Al-site Si at the [11̄0] symmetric tilt Σ3 (111) grain boundary in CsCl-type IrAl, most stable site, one solute atom per 0.62 nm²
functional: r2SCAN
d_min(Si-Ir) at the Si solute: 2.43 angstrom
d_min(Si-Al) at the Si solute: 3.05 angstrom
net Bader charge of the Si solute: 1.34 e
site volume of the Si solute from Voronoi tessellation: 14.5 Å³